Simulation summary

At the r²SCAN level, cubic SnFeMnTa (F-43m, no. 216) (remark: doubtful) shows an average electron effective mass of 1.62 m_0.